Computed values

[PBEsol] Zr4In2BC (P-3m1): elastic constant C33 = 208.2 GPa, elastic constant C44 = 63.39 GPa, Poisson's ratio (Hill average) = 0.240, longitudinal speed of sound in a polycrystal = 5.533 km/s, transverse speed of sound in a polycrystal = 3.237 km/s, elastic Debye temperature = 403.8 K
[PBEsol] YRuRhAs2 (I-4m2): elastic constant C33 = 210.9 GPa, elastic constant C44 = 40.53 GPa, Drude plasma energy (mean over directions) = 4.044 eV, Drude plasma energy (in the basal plane) = 3.359 eV, Drude plasma energy (along c) = 5.148 eV, resistivity times mean free path, ρλ (mean over directions) = 15.76 10⁻¹⁶ Ω m²
[PBEsol] LuRu2P2 (I4/mmm): elastic constant C33 = 326.7 GPa, elastic constant C44 = 87.88 GPa, Poisson's ratio (Hill average) = 0.268, longitudinal speed of sound in a polycrystal = 5.874 km/s, transverse speed of sound in a polycrystal = 3.308 km/s, elastic Debye temperature = 445.3 K
[PBEsol] NiAl4Pb (P4/mmm): elastic constant C33 = 50.94 GPa, elastic constant C44 = 8.12 GPa, Poisson's ratio (Hill average) = 0.386, longitudinal speed of sound in a polycrystal = 3.879 km/s, transverse speed of sound in a polycrystal = 1.673 km/s, elastic Debye temperature = 210.5 K
[PBEsol] InYSn2 (P4/mmm): elastic constant C33 = 78.30 GPa, elastic constant C44 = 30.57 GPa, Poisson's ratio (Hill average) = 0.341, longitudinal speed of sound in a polycrystal = 3.586 km/s, transverse speed of sound in a polycrystal = 1.760 km/s, elastic Debye temperature = 202.2 K
[PBEsol] NaPSe2 (R-3m): elastic constant C33 = 74.74 GPa, elastic constant C44 = 26.38 GPa, Poisson's ratio (Hill average) = 0.238, longitudinal speed of sound in a polycrystal = 4.632 km/s, transverse speed of sound in a polycrystal = 2.717 km/s, elastic Debye temperature = 324.4 K
[PBEsol] Hf3MoC2Si2 (P3m1): elastic constant C33 = 332.6 GPa, elastic constant C44 = 166.9 GPa, Poisson's ratio (Hill average) = 0.238, longitudinal speed of sound in a polycrystal = 5.848 km/s, transverse speed of sound in a polycrystal = 3.429 km/s, elastic Debye temperature = 465.2 K
[PBEsol] NaPtAgGe2 (I-4m2): elastic constant C33 = 118.7 GPa, elastic constant C44 = 17.39 GPa, Poisson's ratio (Hill average) = 0.402, longitudinal speed of sound in a polycrystal = 3.440 km/s, transverse speed of sound in a polycrystal = 1.393 km/s, elastic Debye temperature = 175.4 K
[rVV10] LuHBr (R-3m): elastic constant C33 = 48.53 GPa, elastic constant C44 = 10.08 GPa, Poisson's ratio (Hill average) = 0.294
[PBEsol] Mg6ZnSe3Te4 (R3m): elastic constant C33 = 70.28 GPa, elastic constant C44 = 11.12 GPa, Poisson's ratio (Hill average) = 0.350, longitudinal speed of sound in a polycrystal = 3.951 km/s, transverse speed of sound in a polycrystal = 1.897 km/s, elastic Debye temperature = 205.8 K
[HISS] Bi2AsN (P4/mmm): elastic constant C33 = 221.8 GPa, elastic constant C44 = 35.80 GPa, Poisson's ratio (Hill average) = 0.260, longitudinal speed of sound in a polycrystal = 4.154 km/s, transverse speed of sound in a polycrystal = 2.365 km/s, elastic Debye temperature = 281.3 K
[PBEsol] Ti2ZrMoN4 (P-6m2): elastic constant C33 = 607.1 GPa, elastic constant C44 = 145.9 GPa, Poisson's ratio (Hill average) = 0.273, longitudinal speed of sound in a polycrystal = 8.446 km/s, transverse speed of sound in a polycrystal = 4.717 km/s, elastic Debye temperature = 720.5 K
[HSE06+D3(BJ)] TaZrS3Te (P3m1): elastic constant C33 = 72.88 GPa, elastic constant C44 = 9.38 GPa, Poisson's ratio (Hill average) = 0.306
[PBEsol] Ga3AlAsSb3 (P3m1): elastic constant C33 = 120.5 GPa, elastic constant C44 = 25.38 GPa, Poisson's ratio (Hill average) = 0.264, Vickers hardness (empirical estimate) = 4.654 GPa, longitudinal speed of sound in a polycrystal = 4.316 km/s, transverse speed of sound in a polycrystal = 2.444 km/s
[PBEsol] MgCdGe2As4 (I-4): elastic constant C33 = 73.83 GPa, elastic constant C44 = 36.80 GPa, Poisson's ratio (Hill average) = 0.302, longitudinal speed of sound in a polycrystal = 4.395 km/s, transverse speed of sound in a polycrystal = 2.339 km/s, elastic Debye temperature = 267.0 K
[PBEsol] Rb2Ca2SbBi (P4mm): elastic constant C33 = 29.06 GPa, elastic constant C44 = 6.42 GPa, Poisson's ratio (Hill average) = 0.280, longitudinal speed of sound in a polycrystal = 2.796 km/s, transverse speed of sound in a polycrystal = 1.546 km/s, elastic Debye temperature = 149.2 K